First-principles data

## ordered Cd$_{0.25}$Zn$_{0.75}$O (Pmn2$_{1}$, No. 31), point defect V$_\text{O}$, at (0, 0.8, 0.13), Wyckoff 2a
r2SCAN with HSE06 band edges results
remark: further charges may be stable
trap level E$_{t}$ − E$_{v}$ (2+/0): 1.39 eV
trap depth E$_{c}$ − E$_{t}$ (2+/0): 0.60 eV

## alpha-quartz SiO2 (P3221), Hf on Si's site next to interstitial F
hybrid DFT (HSE06) results
remark: the host may rearrange around Hf_Si–F_i(0); Hf_Si–F_i can rearrange into a lower defect
trap level E$_{t}$ − E$_{v}$ (0/−): 1.89 eV
trap depth E$_{c}$ − E$_{t}$ (0/−): 5.89 eV